{"compound": "Sc2ZnAl3", "space_group": "R-3m", "system": "-0.75% biaxial strain parallel to (0001)", "method": "r2SCAN", "lattice parameter a [Å]": 5.299, "cell parameter along the c axis [Å]": 12.85, "D_calc [g/cm3]": 3.767, "mean nearest-neighbor separation [Å]": 2.784, "min. Sc–1NN distance [Å]": 3.089, "largest Sc–ligand distance in the first coordination shell [Å]": 3.246}
{"compound": "Ba2CaSeO6", "space_group": "Fm-3m", "method": "r2SCAN+D4", "computed bandgap [eV]": 3.1}
{"compound": "MgLa2SnO6", "space_group": "R-3", "method": "LDA", "V/N [Å³ per atom]": 12}
{"compound": "SrGaPO", "space_group": "P3m1", "system": "at the lattice parameters of BaGaPO", "method": "ωB97X", "computed bandgap [eV]": 6.6}
{"compound": "NbMo2Cu", "space_group": "P4/mmm", "method": "HSE06", "electronic DOS in a window of about ±0.2 eV centered on the Fermi energy [states/eV per atom]": 0.587, "mean magnitude of the group velocity on the Fermi surface [10⁵ m/s]": 6.095}
{"compound": "CuScSiTe4", "space_group": "I-4", "method": "r2SCAN", "D_calc [g/cm3]": 4.728, "mean nearest-neighbor separation [Å]": 2.580, "lattice parameter a [Å]": 6.399, "cell parameter along the c axis [Å]": 11.10, "mean distance d_avg of the 4 nearest atoms from the Sc site [Å]": 2.814}
{"compound": "Sr2MnO3", "space_group": "Immm", "system": "at the lattice parameters of Sr2CuO3", "method": "r2SCAN", "mean nearest-neighbor separation [Å]": 2.131, "mean distance d_avg of the 4 nearest atoms from the Mn site [Å]": 1.955}
{"compound": "L12 Cu3Al", "space_group": "Pm-3m", "method": "LDA", "electronic DOS in a window of about ±0.2 eV centered on the Fermi energy [states/eV per atom]": 0.291, "mean magnitude of the group velocity on the Fermi surface [10⁵ m/s]": 10.64}
{"compound": "ordered Cs0.5K0.5BeBr3", "space_group": "Cm", "system": "-0.75% biaxial strain parallel to (100)", "method": "r2SCAN", "computed direct band gap [eV]": 5.237}
{"compound": "B2 PdCu", "space_group": "Pm-3m", "system": "-1.5% biaxial strain parallel to (111)", "method": "TM", "electronic DOS in a window of about ±0.2 eV centered on the Fermi energy [states/eV per atom]": 0.905, "mean magnitude of the group velocity on the Fermi surface [10⁵ m/s]": 3.263, "ΔE vs. the undeformed cell [meV per atom]": 7.783, "⟨σ∥⟩ (tension positive) [GPa]": -5.856}
{"compound": "Co2C (dicobalt carbide)", "space_group": "Pnnm", "method": "r2SCAN", "E_form [eV atom⁻¹]": 0.2, "expt.": "formation enthalpy = 16.8 kJ/mol, or 0.058 eV/atom (298 K)"}
{"compound": "Li2ThSnSe4", "space_group": "P2/m", "method": "r2SCAN", "V/N [Å³ per atom]": 25}
{"compound": "ordered Cs0.5Li0.5AuF4", "space_group": "Imm2", "method": "PET-MAD-S 1.6 (machine-learned potential)", "V/N [Å³ per atom]": 17}
{"compound": "Au2SbAsS4", "space_group": "P1", "system": "-3% biaxial strain in the (010) plane, other dimensions held", "method": "r2SCAN", "softest optical mode frequency at q = 0 (negative if unstable) [cm^-1]": 36.83, "average high-frequency dielectric constant": 8.665, "polarization-averaged long-wavelength refractive index": 2.944}
{"compound": "Ti2AlN MAX phase", "method": "HSE06", "electronic DOS in a window of about ±0.2 eV centered on the Fermi energy [states/eV per atom]": 0.357}
{"compound": "Ir3Li", "space_group": "P4/mmm", "system": "on the lattice of Ir3Zn", "method": "HSE06", "mean magnitude of the group velocity on the Fermi surface [10⁵ m/s]": 5.349}
{"compound": "ordered InSe2.5S0.5", "space_group": "P1", "system": "+1% [001] uniaxial strain", "method": "r2SCAN+D3(BJ)", "lattice parameter a [Å]": 4.034, "lattice constant b [Å]": 6.904, "cell parameter along the c axis [Å]": 8.996, "D_calc [g/cm3]": 4.839, "mean nearest-neighbor separation [Å]": 2.432, "min. In–1NN distance [Å]": 2.483}
{"compound": "In5NP2As2", "space_group": "R3m", "system": "4 GPa", "method": "PBEsol", "softest optical mode frequency at q = 0 (negative if unstable) [cm^-1]": 26.12}
{"compound": "NaAgH3", "space_group": "I4/mmm", "method": "HSE06", "bulk modulus K [GPa]": 39}
{"compound": "ZrTiSi", "space_group": "P-62m", "method": "PET-OMat-S (machine-learned potential)", "softest optical mode frequency at q = 0 (negative if unstable) [cm^-1]": 149.6}
{"compound": "Al3NP2", "space_group": "Imm2", "system": "10 GPa", "method": "B1WC", "computed bandgap [eV]": 0.9}
{"compound": "CrAg3Te4", "space_group": "P-43m", "method": "PBEsol", "bulk modulus K [GPa]": 19}
{"compound": "NbCu2", "space_group": "I4/mmm", "method": "PBEsol", "E_form [eV atom⁻¹]": 0.1}
{"compound": "NaZnSH", "space_group": "R-3m", "method": "r2SCAN", "V/N [Å³ per atom]": 17}